Calculated properties

Q: What does PBEsol give for FeCo5Ga6 in Immm, No. 71?
A: The lowest zone-center optical phonon frequency (negative if imaginary) is 117.0 1/cm.

Task: estimate the PBEsol result for RuCoCuAl(1 1 0) in F-43m, No. 216 (8.2 Å thick layer).
Answer: surface energy σ 2.08 J m⁻²